First-principles data

PBEsol run on ZnFeSc2B in #12 finished: magnetic moment = 0.1 Bohr magnetons per atom